Computed values

Q: What does r2SCAN meta-GGA give for a (114) slab of Sr-Pt-In compound Sr3Pt4In4 (Immm, no. 71)?
A: The surface energy per unit area is 0.83 J/m².

Task: estimate the r2SCAN+rVV10 result for a (100) slab of B1 SrS.
Answer: surface energy per unit area 0.57 J/m²

Q: What does r2SCAN+rVV10 give for a (001) slab of CuInSiTe4 (I-4, no. 82) (remark: may be polar)?
A: The surface energy per unit area is 0.60 J/m².

Task: estimate the r2SCAN+rVV10 result for a (11-23) slab of cadmium gallium bismuth sulfide CdGa4Bi4S (R3m, no. 160).
Answer: surface energy per unit area 0.58 J/m²

Task: estimate the r2SCAN meta-GGA result for a (001) slab of Mg4Ga8Sn3SiN16 (I-4m2, no. 119) (remark: may be polar).
Answer: surface energy per unit area 2.28 J/m²

Task: estimate the r2SCAN meta-GGA result for the (0001) surface of Sc5Te3 (P63/mcm).
Answer: surface energy per unit area 0.73 J/m²

Task: estimate the r2SCAN+D4 result for a (01-18) slab of Bi2SeS2 (R3m, no. 160).
Answer: surface energy per unit area 0.37 J/m²

Task: estimate the r2SCAN+rVV10 result for a (001) slab of erbium nickel telluride Er7Ni2Te2 (Imm2, no. 44) (treated as non-magnetic).
Answer: surface energy per unit area 1.11 J/m²

Q: What does r2SCAN meta-GGA give for a (100) slab of praseodymium holmium silicide Pr2HoSi2 (P4/mbm, no. 127)?
A: The surface energy per unit area is 1.20 J/m².

Task: estimate the r2SCAN+rVV10 result for the (001) surface of Sn3Si (P-4m2).
Answer: surface energy per unit area 0.86 J/m²

Task: estimate the r2SCAN meta-GGA result for a (01-12) slab of A-type Dy2O3.
Answer: surface energy per unit area 1.23 J/m²

Q: What does r2SCAN meta-GGA give for a (011) slab of CuSbTe (Pnma, no. 62)?
A: The surface energy per unit area is 0.38 J/m².

Task: estimate the r2SCAN+rVV10 result for a (01-12) slab of Sb3S2 (R-3m, no. 166) (remark: perhaps lowered by a distortion).
Answer: surface energy per unit area 0.24 J/m²

Task: estimate the r2SCAN meta-GGA result for the (221) surface of GaAl3 (Pm-3m).
Answer: surface energy per unit area 0.85 J/m²

Q: What does r2SCAN meta-GGA give for a (221) slab of strontium palladium germanide Sr2Pd6Ge (C2/m, no. 12)?
A: The surface energy per unit area is 1.11 J/m².

Task: estimate the r2SCAN meta-GGA result for a (100) slab of Mg8Hg8Zn16SeS31 (Cm, no. 8).
Answer: surface energy per unit area 0.48 J/m²

Task: estimate the r2SCAN meta-GGA result for a (010) slab of Ti-Nb-Mo compound Ti5Nb2Mo5 (C2/m, no. 12).
Answer: surface energy per unit area 2.41 J/m²

Q: What does r2SCAN meta-GGA give for a (001) slab of nickel cobalt oxide Ni2Co3O8 (Imm2, no. 44) (remark: may be polar)?
A: The surface energy per unit area is 1.00 J/m².

Task: estimate the r2SCAN+rVV10 result for a (21-30) slab of Ni-Sn compound Ni2Sn (P6_3/mmc, no. 194) (treated as non-magnetic).
Answer: surface energy per unit area 1.61 J/m²

Task: estimate the RPBE result for a (10-10) slab of Pd-Au-In compound PdAuIn2 (P-3m1, no. 164).
Answer: surface energy per unit area 0.46 J/m²

Task: estimate the r2SCAN meta-GGA result for a (01-11) slab of NaLa12Ag3Ge4S28 (P3, no. 143) (remark: perhaps lowered by a distortion).
Answer: surface energy per unit area 0.72 J/m²

Q: What does r2SCAN+rVV10 give for a (112) slab of Cu2GeTeSe2 (Imm2, no. 44)?
A: The surface energy per unit area is 0.55 J/m².

Task: estimate the r2SCAN meta-GGA result for a (01-11) slab of Ti9C2O4 (P-3c1, no. 165).
Answer: surface energy per unit area 2.17 J/m²

Q: What does r2SCAN meta-GGA give for the (20-21) surface of LaCo4B (P6/mmm)?
A: The surface energy per unit area is 1.81 J/m².

Q: What does r2SCAN meta-GGA give for a (102) slab of scandium rhodium oxide ScRhO3 (Pnma, no. 62)?
A: The surface energy per unit area is 1.93 J/m².

Q: What does r2SCAN meta-GGA give for the (001) surface of FeAl (P4/mmm)?
A: The surface energy per unit area is 2.54 J/m².

Task: estimate the r2SCAN+rVV10 result for a (100) slab of lithium indium oxide LiIn5O8 (F-43m, no. 216).
Answer: surface energy per unit area 1.03 J/m²

Task: estimate the r2SCAN meta-GGA result for a (100) slab of Pd-Zn compound Pd3Zn (Pm-3m, no. 221).
Answer: surface energy per unit area 1.55 J/m²

Task: estimate the r2SCAN+rVV10 result for a (012) slab of cesium gallium phosphide CsGaP (Immm, no. 71).
Answer: surface energy per unit area 0.38 J/m²

Q: What does r2SCAN+rVV10 give for a (010) slab of hafnium molybdenum antimonide HfMoSb4 (Cm, no. 8)?
A: The surface energy per unit area is 1.46 J/m².

Task: estimate the r2SCAN meta-GGA result for a (010) slab of MoAlB MAB phase (Cmcm, no. 63).
Answer: surface energy per unit area 1.96 J/m²

Q: What does r2SCAN meta-GGA give for a (211) slab of Y-Ni-In compound YNi4In6 (I-42m, no. 121) (treated as non-magnetic)?
A: The surface energy per unit area is 1.27 J/m².